When gaseous La(NH2)2⁻ (singlet, anion of: diamidolanthanum) is calculated with B2GP-PLYP-D3(BJ)//ωB97X-D3(BJ), the singlet–triplet splitting ΔE_ST (triplet minus singlet, no ZPE) is 0.54 eV.
When heavily Al-doped 4H-SiC (P6_3mc) with 2.78% substitution on the Si sublattice (1.3×10²¹ cm⁻³) (neutral dopant in a periodic supercell, hexagonal site with 4 C neighbors, undoped r2SCAN lattice parameters, 3m site symmetry, without SOC) is calculated with HSE06 on r2SCAN geometries (remark: not checked against measurements; another form is close in energy, and other methods may prefer it), the doping-induced valence band edge shift (aligned at the host cores) is 0.184 eV, the spectral weight retained by the valence band edge is 89 %, the aluminum character of the valence band edge is 2.5 %, the E_C(doped) − E_C(undoped) with the host cores aligned is 0.068 eV, the spectral weight retained by the conduction band edge is 99 % and the atom-projected weight of Al at the conduction band edge E_C is 0.8 %.
When a Si dangling bond (backed by three C) near the interface of SiO2 on the polar faces of 4H-SiC (0.8 Å into the 4H-SiC from interface 1, the Si face, (0001), of 4H-SiC against SiO2, total charge 0, reaction: Si• + HCl → Si-Cl + H) is calculated with HISS (remark: one path at one site in one model; the released atom ends up bonded, not free; an end point may not be fully relaxed; the reactants have a lower arrangement; not checked against measurements), the forward barrier height is 1.55 eV and the energy difference between final and initial states, E_f − E_i is -1.20 eV.
When Mo(CO)6 adsorbed on a full inhibitor layer of bis(dimethylamino)dimethylsilane (bound by SiMe2(NMe2)2 → SiC4H12N* + C2H6N*; 1.3 per nm²), less one molecule per cell, on bare W(110) surface (1.48 nm² slab cell, gas phase at 10 Pa) is calculated with transition-state theory on r2SCAN+rVV10 (remark: not checked against measurements; the adsorbed molecule has taken so much charge that it has all but reacted; with estimated vibrations), the log10 of the equilibrium fractional coverage of the molecular (non-dissociated) precursor state at 250 °C, ignoring its reactions is 0.0.
We ran DD-PBE0 on O_i in a-In-Ga-O (In:Ga = 1:5) (peroxide configuration when the defect charge is 0, one O coordinated to Ga at 1.97 and 2.01 Å, the other to Ga at 1.92 and 2.02 Å, Fermi energy at the conduction band edge, relative to ½O2) (remark: a learned potential made the glass; not checked against measurements, and a related check on crystals missed; a single hole may be bound too weakly; one site in one model) and found that its energy of formation for charge state -1 is -0.07 eV.
When a free-standing (111) film of 5 cation layers cut from cubic (Fm-3m) ZrO2 (in-plane lattice relaxed, with areas as cut, bare, held to its symmetry) is calculated with r2SCAN on r2SCAN+rVV10 geometries (remark: not checked against measurements), the energy of the parent bulk crystal relative to the bulk monoclinic (P21/c) phase is 167.6 meV per cation.
We ran transition-state theory on rev-vdW-DF2//r2SCAN+rVV10 on the reaction AsH3(g) → AsH2* + H* (dissociative adsorption; AsH2 goes to the Si atom and H to the Ge atom) at the two atoms of one dimer (bare Si and bare Ge) on H-terminated Si(001)-(2×1) except at the reaction site (surface supercell of 2.36 nm²) (remark: r2SCAN+rVV10 missed its lab check on barriers) and found that its log10[k(800 °C)/s⁻¹], starting from the adsorbed state is 10.2 and its log10[k(1000 °C)/s⁻¹], starting from the adsorbed state is 10.5.
When CClBr2⁺ formation from gas-phase CHClBr2 (e⁻ + CHClBr2 → CClBr2⁺ + H + 2e⁻) is calculated with r2SCAN-D4//ωB97X-D3(BJ), the minimum energy thermochemically required for the reaction at 0 K is 11.58 eV.
When a C atom (bonded to H, 2 C and Ni; one of 2 alike) of intact adsorbed NiCp2 on bare RuAl(110) (coverage 1.00 per nm²) is calculated with PBEsol ΔSCF on r2SCAN+rVV10 geometries (remark: not checked against measurements; partly dissociated, with a bond stretched by over 18%), the shift in C 1s core ionisation energy (binding energy plus adsorbate-free surface work function) relative to carbon attached to 4 H in CH4 gas is -2.00 eV.
We ran RPBE//rev-vdW-DF2 on the reaction SiH3N(CH3)2* → SiH2N(CH3)2* + H* on Si-terminated HfSi(210) (axes b < c < a) and found that its forward barrier E_a,fwd, referenced to the adsorbed reactant is 0.12 eV and its apparent activation energy relative to the gas-phase reactant is -0.49 eV.
When the transition state of the gas-phase protolysis Ni(acac)2 + N2H4 → Ni(NH2NH)(acac) + Hacac (singlet path, step 2 of 2; Hacac: acetylacetone (enol), acac: acetylacetonate) is calculated with ωB97X-V (remark: spin-contaminated), the imaginary frequency ν‡ (absolute value) is 720 cm^-1 and the net Hirshfeld charge on the first reactant moiety is -0.34 e.
We ran ωB97X-D3(BJ) on gaseous GeOI⁺ (singlet, rearranged, cation of: iodooxogermanium) and found that its ZPE is 0.091 eV.
When BaPtCd2 in Cmcm (r2SCAN structure, axes a < c < b) is calculated with DFT (r2SCAN), the Fermi velocity averaged over the Fermi surface is 6.16 ×10⁵ m/s.
When a single gas-phase pair of neutral Mg and Bi atoms (most stable electronic state found) is calculated with scalar-relativistic r2SCAN, the HOMO eigenvalue at an interatomic distance of 1.2 Å is -5.70 eV, the HOMO eigenvalue at an interatomic distance of 1.3 Å is -5.51 eV, the HOMO eigenvalue at an interatomic distance of 1.4 Å is -5.34 eV, the HOMO eigenvalue at an interatomic distance of 1.5 Å is -5.37 eV, the HOMO eigenvalue at an interatomic distance of 1.6 Å is -5.19 eV and the HOMO eigenvalue at an interatomic distance of 1.8 Å is -4.82 eV.
When NiAl (CsCl structure) Σ3 (112)[1-10] STGB containing S substituted for Al (areal solute density 2.49 atoms/nm²) is calculated with LAK + Landauer transport (remark: the same calculation in r2SCAN missed its lab check on pure metals' clean boundaries; may not be converged), the solute-induced increase in specific grain boundary resistance is 0.377 fΩ m², the RA is 0.683 fΩ m², the mean electron reflection probability is 41.6 % and the Landauer G/A is 0.6095 ×10¹⁵ S/m².
We ran PBE0-D3(BJ)//ωB97X-D3(BJ) on the gas-phase ion-pair formation e⁻ + AsMe2(NCO) → AsMe(NCO)⁺ + CH3⁻ + e⁻ (remark: not checked against measurements) and found that its minimum energy thermochemically required for the reaction at 0 K is 10.71 eV.
When the reaction Al(Me-amd)(CH3)2* → Al(CH3)2* + Me-amd* on Al/Co-terminated CoAl(110) (Me-amd: N,N'-dimethylacetamidinate) is calculated with rev-vdW-DF2 (remark: this method puts whole depositions too far uphill; a bond is so stretched that an adsorbate may be little more than its pieces), the ΔE_rxn (species adsorbed separately) is 0.14 eV.
When the reaction [C2H5O]* + Ru(tmm)(CO)3 → [C2H5O]Ru(tmm)(CO)2* + CO (Ru(tmm)(CO)3 = tricarbonyl(trimethylenemethane)ruthenium) at a full inhibitor layer of ethanol (bound by EtOH → C2H5O* + ½ H2; 6.7 per nm²) on bare TiN(100) slab (supercell area of 1.78 nm²) is calculated with r2SCAN+rVV10 (remark: not checked against measurements; from a constrained structure, not a true saddle), the apparent barrier (transition state vs. separated reactants) is 4.84 eV.
When a single gas-phase pair of neutral Al and Cl atoms (lowest state identified, spin-unrestricted SCF) is calculated with scalar-relativistic LDA (remark: unlike r2SCAN's), the N↑ − N↓ at 0.6 Å separation is 0.00.
We ran HSE06-D3(BJ)//r2SCAN+rVV10 on the reaction Ni* + 2 Cl* + SMe2(g) → Ni vacancy + NiCl2(SMe2)(g) at a top Ni atom (originally bonded to 5 Cl) on NiCl2(10-14) facet (cell area 1.44 nm²) (remark: not checked against measurements) and found that its overall ΔE per removed atom is 2.13 eV.
We ran optB88-vdW//rev-vdW-DF2 on the reaction Ta(N(CH3)2)5* → Ta(CH3NCH2)(N(CH3)2)4* + H* on Si-terminated TaSi2(10-12) (remark: this method puts whole depositions too far uphill) and found that its ΔE_rxn (species adsorbed separately) is -0.30 eV.
When an O atom (bonded to 1 In and 2 Ga; 1.98 Å from the defect) at an O vacancy (charge +2; the missing O was bonded to 2 In and 1 Ga; nearest metals In at 2.1 Å, In at 2.7 Å, Ga at 3.0 Å, Ga at 3.1 Å and Ga at 3.2 Å) in amorphous In-Ga oxide (In:Ga = 1:1) is calculated with LAK on r2SCAN geometries (remark: such values missed their lab check; a learned potential made the glass; includes a lasting rearrangement of the glass), the C_Q (e²qQ/h) of ¹⁷O is -5.00 MHz.
When MoI2(ads) → MoI(ads) + I(ads) on Si-terminated Mo3Si(110) is calculated with rev-vdW-DF2, the d(Mo–I) at the transition state for the bond being cleaved is 3.88 Å, the magnitude of the TS imaginary frequency with the slab atoms held fixed is 29 cm^-1, the total net Bader charge of the adsorbed species in the TS geometry is -0.29 e and the zero-point energy correction to the forward activation energy is -0.01 eV.
We ran transition-state theory on r2SCAN+rVV10 on the reaction Ti-O + HF → Ti-F + H-O of one molecule with one Ti-O bond in amorphous TiO2 (at one 1.78 Å bond picked for a low transition state, with the attacked Ti bonded to 5 O, and the leaving O to 2 Ti at an angle of 131° to the bond) (remark: not checked against measurements; a learned potential made the glass; other bonds change too; includes the molecule's move from another atom, where it may react more easily; the attacked bond doesn't fully break; no tunnelling or back reaction) and found that its base-10 logarithm of the ZPE-inclusive rate prefactor in s⁻¹ at 25 °C is 13.9, its base-10 logarithm of the ZPE-inclusive rate prefactor in s⁻¹ at 400 °C is 13.2 and its base-10 logarithm of the ZPE-inclusive rate prefactor in s⁻¹ at 900 °C is 13.0.